| Crystal | Case | Functional | Q_Bader of Al (ground state) [e] | Final-state Bader charge of Al, including the core-hole charge [e] | Peak-to-peak variation of the initial-state aluminum 2p3/2 shift among like atoms [eV] |
|---|---|---|---|---|---|
| hydroxylated α-Al2O3(0001), with 5.1 terminal OH and 5.1 bridging OH per nm² | surface Al atom (bonded to 6 O; 3.3 Å below the surface's top heavy atom; one of 14 alike) | r2SCAN on r2SCAN+rVV10 geometries | 2.51 | 2.99 | 0.33 |